Calculated properties

Crystal; Symmetry; Theory; Imaginary part of the interband dielectric function at 0.5 eV; Imaginary part of the interband dielectric function at 0.75 eV; Imaginary part of the interband dielectric function at 1 eV; Imaginary part of the interband dielectric function at 1.25 eV; Imaginary part of the interband dielectric function at 1.5 eV; Imaginary part of the interband dielectric function at 2 eV
intermetallic NbV8Mo3; P3m1, #156; r2SCAN; 66; 50; 50; 47; 44; 37